Calculated properties

| formula | system | theory | remark | work function [eV] |
|---|---|---|---|---|
| FePTe3 | neutral P vacancy in a sheet, 30-atom cell | r²SCAN | doubtful | 4.53 |